GB diffusion of Ti in the Σ5 (210)[001] symmetric tilt GB of fcc Ir was studied in RPBE (remark: the same calculation in r2SCAN missed its lab check), where its activation energy including any defect formation (along [001]) equals 2.72 eV, its activation energy including any defect formation (along [1-20]) equals 2.88 eV, its activation energy in the easiest direction minus the bulk's equals -1.43 eV and its activation energy in the easiest direction minus the bulk's, plus the segregation energy equals -1.54 eV.

Within PBE0-D3(BJ)/SMD//B3LYP-D4, the aqueous cleavage of the Si-O bond of Si(OH)3-OSi(NH2)3 (a cluster model of silicon oxynitride) by OH⁻ (3 further explicit waters, etchant at 1 mol/L, associative path) (remark: this method missed its lab check) is found to have a Gibbs energy barrier at 25 °C (largest rise from the reactants or any minimum reached first) of 64.5 kJ/mol and a log10 of the Eyring rate per bond in s⁻¹ (25 °C, 1 mol/L of etchant) of 1.5.

Re dopant on the Si lattice site at the Shockley partial with 90° between its line and Burgers vector in silicon in Fd-3m, cubic (Burgers vector 1/6⟨112⟩, line along ⟨110⟩, glide plane (111), core structure: glide set, with the single-period reconstruction, one defect per 15.4 Å of line) was studied in HSE06 on r2SCAN geometries (remark: the same calculation in r2SCAN missed its lab check), where its binding energy to the dislocation (positive if they attract, charge -1) equals 1.33 eV and its binding energy to the dislocation (positive if they attract, charge 0) equals 1.32 eV.

interstitial B in the Si4O5N2/Si(001) interface region (0.5 Å into the amorphous Si4O5N2 from interface 2, bonded to 1 O + 2 Si at charge +1, bonded to 1 N + 1 O + 1 Si at charge -1) was studied in r2SCAN meta-GGA (remark: one site in one model; one charge is only metastable; includes a wider rearrangement of the stack; its depth differs with its charge; the same calculation in HSE06 missed its lab check), where its transition level above valence band of Si (+1/-1) equals 0.85 eV.

A loss peak (mostly the S-H stretch of hydrogen-bonded SH2 bonded to Zn; the lower in wavenumber of 2 such) in the infrared difference spectrum (after less before, reacting groups only, field normal to the surface, 20 cm-1 line width) of the step S-H* + MoO2Cl2 → S-MoO2Cl* + HCl on zincblende ZnS(110) surface with one H2S adsorbed per surface Zn atom and 1/3 of the molecules dissociated to SH + H (1.2 nm² cell) was studied in r2SCAN+rVV10 (remark: not checked against measurements; the product may have lower forms), where its infrared intensity lost (per cell, as that of one line of the same height) equals 48 km/mol.

Within optB86b-vdW, antiparallel bilayer PtS2 sliding from AbC AcB to AbC BaC stacking (at -2% biaxial strain, sites lettered from the bottom, anions in capitals) (remark: not checked against measurements; this method probably binds layers somewhat too strongly) is found to have an interlayer binding energy of 22.98 meV/Å², a sliding barrier of 21.73 meV per unit cell and a sliding barrier per area of 2.081 meV/Å².

An In atom (bonded to 6 O; 2.76 Å from the defect) at interstitial H (charge +1; as a hydroxyl; nearest metals In at 2.5 Å, In at 2.5 Å, In at 2.8 Å, In at 3.0 Å and In at 3.3 Å) in amorphous multicomponent oxide with In, Ga and Zn cations in a mole ratio of 4:1:1 was studied in HSE06 on r2SCAN geometries (remark: such values missed their lab check, which had only other elements; a learned potential made the glass), where its quadrupole coupling C_Q of ¹¹⁵In equals 201 MHz.

An O atom (bonded to 2 In and 1 Ga; 3.00 Å from the defect) at an O vacancy with one H 3.0 Å away (charge +1; as H on metal; the missing O was bonded to 2 In and 2 Ga; the metals nearest to the vacant site are In at 2.2 Å, Ga at 2.4 Å, Ga at 2.4 Å, In at 2.8 Å and Ga at 3.4 Å) in a-In-Ga-O (cation ratio In:Ga = 1:1) was studied in LAK on r2SCAN geometries (remark: such values missed their lab check; a learned potential made the glass), where its quadrupole coupling C_Q of ¹⁷O equals 5.58 MHz.

A Si dopant on a Hf site complexed with a Sr dopant on a Hf site in ordered Hf0.5Zr0.5O2 in Pc, monoclinic (polar orthorhombic phase, Hf and Zr in alternate (001) planes, charge -1, spin 1/2, about C1 symmetry, nucleus: O with 1 O at 2.07 Å, 1 Hf at 2.14 Å and 2 Zr at 2.15 to 2.27 Å, with the most spin) was studied in r2SCAN on HSE06 geometries (remark: this charge is never the stable one; in a test radical the isotropic part was over 25% off the all-electron value), where its isotropic ¹⁷O hyperfine coupling a equals -108 MHz and its axial ¹⁷O hyperfine coupling b (A∥ = a + 2b) equals -90.4 MHz.

the gas-phase formation of Ni(CH2CHCH2)(PH2) and CH3CHCH2 from Ni(CH2CHCH2)2 and PH3 by protonolysis was studied in transition-state theory with Eckart tunneling on PW6B95-D3(BJ)//ωB97X-D3(BJ) (remark: the same calculation in ωB97M-V missed its lab check on rates), where its log10 of the rate constant in cm³ molecule⁻¹ s⁻¹ (100 °C, high-pressure limit) equals -26.9, its log10 of the rate constant in cm³ molecule⁻¹ s⁻¹ (200 °C, high-pressure limit) equals -24.0, its log10 of the rate constant in cm³ molecule⁻¹ s⁻¹ (300 °C, high-pressure limit) equals -22.1 and its log10 of the rate constant in cm³ molecule⁻¹ s⁻¹ (400 °C, high-pressure limit) equals -20.7.

Ti(CH3CH(CH2)O)(CH3CH(CH3)O) adsorbed on Si/Ti-terminated Ti5Si3(0001) was studied in r2SCAN+rVV10//rev-vdW-DF2 (remark: the same calculation in rev-vdW-DF2 missed its lab check; run without spin, with rev-vdW-DF2's change with spin added; the program warned about an electronic state), where its formation energy (against Ti(s), CH4(g), H2O(g) and H2(g)) equals -0.43 eV.

Within r2SCAN + T-matrix and Boltzmann transport, a Zr dopant on a B site in c-boron nitride (neutral, 1 unpaired electron, 1e20 defects/cm³) (remark: this method missed its lab check; leaves out scattering by the defect's spin or reorientation; the force constants are rough) is found to have a mean phonon-defect scattering rate from the mass change alone (3 THz) of 1.3 ns⁻¹, a mean phonon-defect scattering rate from the mass change alone (4 THz) of 5.6 ns⁻¹, a mean phonon-defect scattering rate from the mass change alone (6 THz) of 110 ns⁻¹, a mean phonon-defect scattering rate from the mass change alone (8 THz) of 580 ns⁻¹, a mean phonon-defect scattering rate from the mass change alone (12 THz) of 81 ns⁻¹ and a mean phonon-defect scattering rate from the mass change alone (16 THz) of 60 ns⁻¹.

The reaction O(surface) + 1/2 S2(g) → S(surface) + 1/2 O2(g) on initially bare rutile TiO2(110), after replacing 0.9 O per nm² by S (1.15 nm² cell) was studied in r2SCAN+rVV10 (remark: not checked against measurements; sensitive to the slab's thickness), where its mean reaction energy (from zero up to this coverage) equals 2.35 eV.

gaseous Ti(OtBu)4 (name: tetrakis(tert-butoxo)titanium) was studied in binary-encounter-Bethe (BEB) theory on G0W0 levels//ωB97X-D3(BJ) (remark: not checked against measurements), where its peak total electron-impact ionization cross section equals 58.3 Å² and its electron energy at the peak of the ionization cross section equals 76 eV.

Within r2SCAN meta-GGA, a Zn atom (with a share of the trapped electrons; neighbours O at 1.89, 1.96 and 2.49 Å; nearest metal Ga at 2.40 Å; 1.46 Å from the defect) at an O vacancy (charge 0; the missing O was bonded to 1 Ga and 2 Zn; nearest metals Zn at 1.5 Å, Ga at 1.7 Å, Zn at 1.9 Å, Ga at 3.2 Å and In at 3.6 Å) in amorphous In-Ga-Zn oxide (In:Ga:Zn = 1:4:1) (remark: not checked against measurements; a learned potential made the glass; includes a lasting rearrangement of the glass; with the core hole its sign may differ) is found to have an initial-state Zn 1s binding-energy shift (relative to its element's mean in the defect-free film) of 1.37 eV and an initial-state Zn 1s binding-energy shift (relative to the same atom without the defect) of 1.35 eV.

Within HSE06-D3(BJ)//r2SCAN+rVV10, the reaction Bi (adatom) + As (top layer) → Bi (top layer) + As (adatom) (an adatom's exchange into the top layer) on clean InAs(110) surface (1.57 nm² cell) (remark: not checked against measurements) is found to have an activation barrier of 0.88 eV and a reverse barrier (from an intermediate) of 0.52 eV.